monoclinic InYCl₆ [C2/c, No. 15]
functional: DFT (LDA)
remark: doubtful: it includes the strain energy of another functional's geometry
ΔH_f: -1.89 eV atom⁻¹